Task: estimate the HSE06-D3(BJ)//r²SCAN+rVV10 result for the reaction H2O(g) → OH* + H* (dissociative adsorption) at two top atoms that surface each other across a trough (bare Si and bare Si) on Si(110) surface with all other surface sites capped by H (cell cross-section 1.25 nm² parallel to the surface) (remark: not checked against measurements).
Answer: adsorption energy of the reactant before it reacts (negative values mean binding) -0.18 eV and reaction energy from separated reactants to product -2.76 eV

Q: What does HSE06-D3(BJ)//r²SCAN+rVV10 with a ωB97M-V cluster correction give for the etch step (*Ge)2(*SiH)GeH + NF2(g) → (*Ge)2(*SiH)Ge• + NHF2(g) (NF2• taking H) on Si0.5Ge0.5(100)-(2×1), with one H on each dimer atom (1.22 nm² cell) (remark: not checked against measurements; one random arrangement of the alloy)?
A: The ΔE_ads prior to reaction (< 0 when bound) is -0.11 eV, the energy of reaction for infinitely separated reactants and products is -0.22 eV, the energy change on forming the adsorbed products from the separated reactants is -0.40 eV and the E_des of the gaseous product is 0.18 eV.

Q: What does rev-vdW-DF2//r²SCAN+rVV10 give for the reaction N2(g) → N2* (addition to dangling bonds; one N atom bonds to each site) at an atom of a step's edge and a top atom bonded to it (bare C and bare Si) on otherwise hydrogen-terminated 4H-SiC(0001) surface with steps one bilayer high (cell cross-section 2.62 nm² parallel to the surface) (remark: not checked against measurements)?
A: The adsorption energy of the reactant before it reacts (negative values mean binding) is -0.19 eV and the reaction energy from separated reactants to product is 0.76 eV.

Task: estimate the HSE06-D3(BJ)//r²SCAN+rVV10 result for the reaction O-AlMeCl* + NH3 → O-AlCl(NH2)* + CH4 (co-reactant's ligand exchange; following O-H* + AlMe2Cl → O-AlMeCl* + CH4; the grafted Al is bonded to one O and one OH of the surface) on silanol-terminated SiO2(101) in the α-cristobalite structure, αOH = 4.9 OH/nm² (single silanols only) (cell cross-section 1.63 nm² parallel to the surface) (remark: not checked against measurements).
Answer: adsorption energy of the reactant before it reacts (negative values mean binding) -1.29 eV, E_rxn (separated products vs. separated reactants) -0.84 eV, reaction energy from separated reactants to separated products, best site found -1.03 eV, pre-desorption reaction energy, from separated reactants to adsorbed products -1.03 eV and ΔE_des of the gaseous product 0.18 eV

Task: estimate the r²SCAN+rVV10 result for the etch step (*N)SiF3 + HF(g) → *NH + SiF4(g) (HF breaking the last Si-N back bond; once the site has reacted with 2 HF) on amorphous Si3N4 with 4.3 F and 4.3 NH per nm² (at the Si that starts bonded to F at 1.57, F at 1.58, F at 1.58 and N at 1.67 Å, whose 1.67 Å bond breaks, 1.16 nm² cell) (remark: not checked against measurements; one patch of a glass that a learned potential made; one site of one small amorphous model; the surface is metastable, as it has a lower form).
Answer: ΔE_ads prior to reaction (< 0 when bound) -0.35 eV

Q: What does HSE06-D3(BJ)//r²SCAN+rVV10 with a ωB97M-V cluster correction give for the reaction Ge-H* + MoO2Cl2 → Ge-MoO2Cl* + HCl (ligand exchange on a hydrogen-ended surface) on Ge(111), with one H on each top Ge atom (1.25 nm² cell) (remark: not checked against measurements)?
A: The adsorption energy of the reactant before it reacts (negative values mean binding) is -0.46 eV, the E_rxn (separated products vs. separated reactants) is 0.18 eV, the pre-desorption reaction energy, from separated reactants to adsorbed products is 0.13 eV and the ΔE_des of the gaseous product is 0.06 eV.

Q: What does ωB97M-V//r²SCAN+rVV10 give for the reaction O-HfCl3* + H2O → O-HfCl2(OH)* + HCl (co-reactant's ligand exchange; following O-H* + HfCl4 → O-HfCl3* + HCl; the grafted Hf is bonded to two O and one OH of the surface) on monoclinic HfO2(-111) ALD starting surface with 2.3 terminal hydroxyls and 2.3 bridging hydroxyls (OH) per nm² (cell cross-section 1.31 nm² parallel to the surface) (remark: not checked against measurements)?
A: The adsorption energy of the reactant before it reacts (negative values mean binding) is -1.45 eV and the E_rxn (separated products vs. separated reactants) is -0.14 eV.

Task: estimate the r²SCAN+rVV10 result for the reaction H2O(g) + H* → OH* + H2(g) (exchange with a surface group; the molecule's H atom bonds to the surface group's H atom, and the rest of the molecule stays on the surface) at a surface Ga atom on otherwise clean GaN(11-20) (1.14 nm² cell) (remark: not checked against measurements).
Answer: ΔE_ads of the pre-reaction complex (negative when bound) -1.78 eV, energy of reaction ΔEr (reactants and products both separated) -0.58 eV, pre-desorption reaction energy E_rxn (vs. separated reactants) -0.74 eV and energy required to desorb the gaseous product 0.16 eV